First-principles data

Formula  Space group  Case  Functional  Remark  Result
HfZr7Fe2Ni2As4  Cm, No. 8  -  r2SCAN  -  calculated VBM–CBM gap 0.00 eV
SrRuO3 (monostrontium ruthenate)  I4/mcm, No. 140  substitutional Cd impurity at the Ru site, on 1 of 8 sublattice sites  HSE06  doubtful  total magnetic moment per cell 12 Bohr magnetons; largest on-site spin moment 2.034 Bohr magnetons
orthorhombic iridium monosilicide(010) surface  -  9.7-Å-thick slab  HSE06  doubtful: it includes the strain energy of another functional's geometry  surface formation energy 2.13 J/m2
La2Pd4Zn3In  P-4m2  neutral La vacancy, 30-atom cell  PBEsol  -  density of states within about 0.4 eV of the Fermi energy 0.520 states/eV per atom
TaGeSb  P4/nmm, No. 129  -  mBEEF  -  density of states within about 0.2 eV of the Fermi energy 0.296 states/eV per atom
Ca2MgCu4(101) surface  I4/mcm, No. 140  9.0-Å-thick slab  r2SCAN  -  calculated VBM–CBM gap 0.00 eV
Bi3InSe6  Cm  Si substituting for Bi (site 2 of 3), 1 in 9  SevenNet-0+D3(BJ) (machine-learned potential)  -  ΔE_sub 0.68 eV
CaCu2Zn9  P6/mmm, No. 191  substitutional In impurity at the Zn site (8-fold site), on 1 of 27 sublattice sites  HSE06  -  density of states within about 0.4 eV of the Fermi energy 0.206 states/eV per atom
CrB-type YSi  Cmcm  (001) surface, 17.1 Å film  HSE06  -  work function φ 3.11 eV
Ru2Si(001) surface  C2/m, No. 12  10.8-Å-thick slab  HSE06  doubtful: it includes the strain energy of another functional's geometry  surface formation energy 2.52 J/m2
YPdNiIn(110) surface  F-43m, No. 216  7.0-Å-thick slab  PBEsol+DMFT  -  largest long-lived d-shell local moment in the paramagnetic state 0.094 Bohr magnetons; largest instantaneous d-shell magnetic moment 0.987 Bohr magnetons; mass enhancement m*/m 1.154
ordered In0.5Ga0.5S  I4/mcm, No. 140  neutral S self-interstitial, 32-atom cell, chemical potentials of the pure elements  r2SCAN  -  E_f 1.76 eV
CoAg3Cu2  P3m1  (11-20) surface, 5.4 Å film  r2SCAN  doubtful  spin polarization ratio near the Fermi energy -23.61 %
MoWSb3  Cm, No. 8  -  r2SCAN  -  average distance between Mo and its 8 nearest neighbours 2.806 Å; average distance between W and its 8 nearest neighbours 2.805 Å
V3W3Mo  P-1, No. 2  -  r2SCAN+SOC  -  density of states within about 0.4 eV of the Fermi energy 0.712 states/eV per atom
Ag6Al(001) surface  C2/m, No. 12  12.6-Å-thick slab  HSE06  -  calculated VBM–CBM gap 0.00 eV